## alpha-Al2O3 (R-3c), Mg on Al's site next to Mg on Al's site, charge +1, spin 3/2, about C1 symmetry, nucleus: O with 4 Al at 1.87 to 2.03 Å, 3.84 Å from the atom with the most spin
HSE06 results
remark: the ground state is unsure
net p spin on the atom (in its PAW sphere): 0.071 electrons

## monoclinic HfO2 (P2_1/c), In-H pair (In_{Hf}–H_{i}), charge +1, spin 1/2, about C1 symmetry, nucleus: O with 2 Hf at 2.06 to 2.09 Å and 1 In at 2.07 Å, 2.72 Å from the atom with the most spin
HSE06 results
net p spin on the atom (in its PAW sphere): 0.028 electrons

## m-O2Zr, Ga-Ge pair (Ga_{Zr}–Ge_{Zr}), charge 0, spin 1/2, about C1 symmetry, nucleus: O with 1 Ga at 1.91 Å and 2 Zr at 2.21 to 2.25 Å, 2.26 Å from the atom with the most spin
HSE06 results
remark: a lower, rearranged state exists
net p spin on the atom (in its PAW sphere): 0.318 electrons

## β-Ga2O3 (C2/m), Li on Ga's site next to a vacancy of O, charge +2, spin 1, on the Ga site with 4 O at a mean 1.84 Å and the O site with 3 Ga at a mean 1.91 Å, about Cs symmetry, nucleus: Li with 3 O at 1.76 to 1.84 Å, part of the defect, 1.84 Å from the atom with the most spin
HSE06 results
net p spin on the atom (in its PAW sphere): -0.002 electrons

## alpha-quartz SiO2 (P3221), S on O's site next to Sn on Si's site, charge +1, spin 1/2, about C1 symmetry, nucleus: O with 2 Si at 1.61 to 1.62 Å, 2.99 Å from the atom with the most spin
HSE06 results
net p spin on the atom (in its PAW sphere): 0.012 electrons

## hexagonal La2O3, Ge-for-La substitution (Ge_{La}), charge -2, spin 1/2, about C1 symmetry, nucleus: O with 1 Ge at 1.94 Å and 3 La at 2.37 to 2.55 Å, 1.94 Å from the atom with the most spin
HSE06 results
remark: this charge is never the stable one
net p spin on the atom (in its PAW sphere): 0.044 electrons

## sinoite (N2OSi2), F-F pair (F_{O}–F_{O}), charge -1, spin 1/2, about Cs symmetry, nucleus: N with 3 Si at 1.71 to 1.80 Å, 1.8 Å from the atom with the most spin, mean of 2 alike
HSE06 results
remark: this charge is never the stable one
net p spin on the atom (in its PAW sphere): 0.025 electrons

## wurtzite GaN (P6_3mc), Mn-H pair (Mn_{Ga}–H_{i}), charge 0, spin 5/2, about C3v symmetry, nucleus: N with 4 Ga at 1.99 to 2.00 Å and 1 Mn at 2.46 Å, 2.46 Å from the atom with the most spin
HSE06 results
net p spin on the atom (in its PAW sphere): 0.037 electrons

## tetragonal O3SrTi, Au-for-Ti substitution (Au_{Ti}), charge 0, spin 1/2, about C1 symmetry, nucleus: O with 1 Au at 1.98 Å, 1 Ti at 2.00 Å and 3 Sr at 2.59 to 2.84 Å, 1.98 Å from the atom with the most spin, mean of 2 alike
HSE06 results
remark: this charge is never the stable one; some of the distortion may be the host's own
net p spin on the atom (in its PAW sphere): 0.021 electrons

## BN (F-43m), S-vacancy pair (S_{N}–V_{B}), charge -1, spin 1/2, about C3v symmetry, nucleus: N with 4 B at 1.57 Å, 2.87 Å from the atom with the most spin, mean of 3 alike
HSE06 results
net p spin on the atom (in its PAW sphere): 0.012 electrons

## hafnon (HfO4Si), Co-for-Hf substitution (Co_{Hf}), charge -1, spin 2, about C2v symmetry, nucleus: O with 1 Si at 1.63 Å, 1 Co at 2.07 Å and 1 Hf at 2.23 Å, 2.07 Å from the atom with the most spin, mean of 2 alike
HSE06 results
net p spin on the atom (in its PAW sphere): 0.082 electrons

## w-AlN, Ge-Si pair (Ge_{Al}–Si_{Al}), charge +1, spin 1/2, about Cs symmetry, nucleus: N with 3 Al at 1.90 to 1.91 Å and 1 Ge at 1.93 Å, 1.93 Å from the atom with the most spin, mean of 2 alike
HSE06 results
remark: this charge is never the stable one
net p spin on the atom (in its PAW sphere): 0.032 electrons

## HfZrO4 (Pc), La on Zr's site next to Y on Zr's site, polar orthorhombic phase, Hf and Zr in alternate (001) planes, charge -1, spin 1/2, about C1 symmetry, nucleus: O with 1 Zr at 2.12 Å, 2 Hf at 2.13 to 2.24 Å and 1 La at 2.44 Å, 4.64 Å from the atom with the most spin
HSE06 results
remark: this charge is never the stable one
net p spin on the atom (in its PAW sphere): 0.015 electrons

## zincblende AsGa (F-43m), B-O pair (B_{Ga}–O_{As}), charge 0, spin 1/2, about C3v symmetry, nucleus: O with 3 Ga at 1.99 Å, part of the defect, 3.58 Å from the atom with the most spin
HSE06 results
remark: this charge is never the stable one
net p spin on the atom (in its PAW sphere): 0.005 electrons